Formula  Space group  Case  Method  Heat of solution of Si on C's site [eV]  Heat of solution of Si on C's site at saturation [eV]  Change of volume by one atom of Si on C's site [Å³]
titanium aluminum carbide 312 MAX phase  -  Si in dilute solid solution  r2SCAN  1.82  3.27  12.4
Al$_{3}$V$_{12}$C$_{8}$  P6$_{3}$/mcm, No. 193  Si in dilute solid solution  PBEsol  2.61  3.90  9.9